hydroxylated anatase TiO2(001) at a terminal OH coverage of 4.7 nm⁻², O atom (in C4H8O; bonded to C, and to Ti of the surface; accepting an H bond from O) of reacted butanal (turned into C4H9O2 (with OH from the slab, on Ti)), surface concentration Γ = 0.78 nm⁻² by r²SCAN on r²SCAN+rVV10 geometries (remark: the real surface's full reconstruction is left out; other products may be lower) => ground-state Bader charge of O -1.15 e, final-state partial charge on O from Bader analysis, including the charge of the core hole -0.71 e, adsorbate Bader electron gain in the core-hole state (overstates charge transfer) 0.42
rhombohedral Bi2Se3 [R-3m], nitrogen incorporated on the selenium sublattice (NSe), 6c site, 3-fold coordinated by bismuth, average site–Bi distance 2.85 Å by r²SCAN+rVV10 with HSE06 band edges (remark: this method missed its lab check) => maximum stable charge state 0.00 e, lowest stable charge state -1 e